First-principles data

| Compound | System | Theory | Remark | Result |
|---|---|---|---|---|
| the reaction CH3OH* → CH3O* + H* on Ir(211) precovered with 1.6 (Cp) per nm² | 1.82 nm² cell | harmonic transition-state theory on RPBE//rev-vdW-DF2 | - | log10(kf/s⁻¹) at 200 °C 9.5; log10(kf/s⁻¹) at 300 °C 10.1; log10(kf/s⁻¹) at 400 °C 10.5; log10 of the backward rate constant in site⁻¹ s⁻¹ at 300 °C and unit coverages 3.2 |
| reaction Ru(CH2CHCHCH2)(PhEt)* + O* → Ru(CH2CHCHCH2)* + cyclo[C(CH2CH3)(O)CHCHCHCHCH]* on Ru(0001) precovered with 5.0 O per nm² | 1.59 nm² cell, PhEt: ethylbenzene | harmonic transition-state theory on r2SCAN+rVV10//rev-vdW-DF2 | the same calculation in rev-vdW-DF2 missed its lab check on clean surfaces' barriers; a pose with a barely broken bond is lower; an adsorbed state may be short-lived; the barrier may be far too high, as the path may not begin at the reactant's lowest pose; the barrier may be too low, as DFT didn't follow the whole path; DFT didn't follow the whole path; may be too fast, as any rise to the separated fragments isn't counted | common logarithm of the rate constant of the forward reaction in s⁻¹ per site, at 200 °C and unit coverages -3.5; common logarithm of the rate constant of the forward reaction in s⁻¹ per site, at 300 °C and unit coverages -0.6; common logarithm of the rate constant of the forward reaction in s⁻¹ per site, at 400 °C and unit coverages 1.5 |
| elementary step Rh(CH2CHCH2)2(CH2CHCH)* + * → Rh(CH2CHCH2)2* + CH2CHCH* on Rh(100) | - | harmonic transition-state theory on rev-vdW-DF2 | this method missed its lab check on barriers; a bond is so stretched that an adsorbate may be little more than its pieces; the path may not begin at the reactant's pose | log10(kf/s⁻¹) at 200 °C 11.3; log10(kf/s⁻¹) at 300 °C 11.6; log10(kf/s⁻¹) at 400 °C 11.9 |
| HCOOH* → COOH* + H* on acac-precovered Mo(110) (2.3 acac/nm²) | 1.75 nm² cell, acac: acetylacetonate | harmonic transition-state theory on r2SCAN+rVV10//rev-vdW-DF2 | the same calculation in rev-vdW-DF2 missed its lab check on clean surfaces' barriers; the layer has a lower arrangement that the search missed; the saddle is mainly another motion than the bond's breaking | log10(kf/s⁻¹) at 200 °C 10.9; log10(kf/s⁻¹) at 300 °C 11.3; log10(kf/s⁻¹) at 400 °C 11.5; log10 of the backward rate constant in site⁻¹ s⁻¹ at 300 °C and unit coverages 3.3 |